## MgCu₂O₄ [R3m]
hybrid DFT (HSE06) results
theoretical band gap: 0.9 eV

## SnS (tin monosulfide) [Cmc2₁]
hybrid DFT (HSE06) results
theoretical band gap: 1.4 eV
experiment: SnS (Pnma): band gap = 1.08 eV (300 K, optical absorption)

## LiSbF₆ (lithium hexafluoroantimonate) [R3̄]
hybrid DFT (HSE06) results
theoretical band gap: 7.8 eV

## C₁₈H₁₈N₂O₈ [P1̄]
hybrid DFT (HSE06) results
theoretical band gap: 4.1 eV